[PBEsol] trigonal GaIO6Pb in P312 (remark: without LO-TO splitting): maximum zone-center phonon frequency (no LO-TO splitting) = 666 cm-1
[PBEsol] tetragonal CNSc2Y6 in P4/mmm: cell volume per atom = 23.5 A^3/atom
[LDA] tetragonal GaRh3 in I4/mmm: cell volume per atom = 13.4 A^3/atom
[HSE06+D3] orthorhombic HOScSe in Cmc21 (remark: doubtful): CBM effective mass = 1.83 m0
[GLLB-SC] akimotoite (MgSiO3) in R-3, -4.5% uniaxial strain along [1-100]: CBM effective mass = 0.45 m0
[HISS] cubic SiTe2 in Pa-3, [111] axis strained uniaxially by +1.6%: mean density of states in a window of roughly ±0.4 eV centred on E_F = 0.443 states/eV per atom
[LDA] HfTi2Si3 in P-1 (remark: doubtful: it includes the strain energy of another functional's geometry): ΔH_f = -0.84 eV atom⁻¹
[HSE06] trigonal Cl6Mn2Pb in P-31m, +2% strain along [0001], no Poisson relaxation: largest local spin magnetic moment μ_spin = 4.560 μB
[HSE06] monoclinic Ca2GeS4 in P21/m, [001] axis strained uniaxially by +1.2%: calculated smallest direct gap = 3.398 eV, E_strained − E_unstrained = 0.814 meV per atom, tension-positive uniaxial stress = 0.818 GPa
[HISS] UGeSe in I4/mmm, +1% uniaxial strain along [001]: total magnetic moment per atom = 0.81 μB/atom
[r2SCAN] rhombohedral Ni3VZr2 in R-3m: a-axis lattice constant = 5.036 Å, length of lattice vector c = 11.87 Å, mass density = 7.823 g cm⁻³, mean nearest-neighbour distance = 2.577 Å
[r2SCAN] MgCd2SSe2 in Imm2: Voigt–Reuss–Hill shear modulus = 16.64 GPa, VRH Young's modulus = 45.24 GPa, ν_VRH = 0.360, polycrystalline P-wave velocity = 4.083 km/s, transverse wave speed c_T in a polycrystalline solid = 1.912 km/s